With r²SCAN, we obtain for lead substituting for gold in orthorhombic CaAuBi [Cmc2_1] (1 in every 8 substituted) a lattice parameter a of 4.836 Å, a lattice parameter b of 8.400 Å, a unit-cell edge length c of 8.106 Å, an average distance from the dopant site to its 7 nearest neighbors of 3.252 Å and a relative variation of the volume per atom of 4.748 %.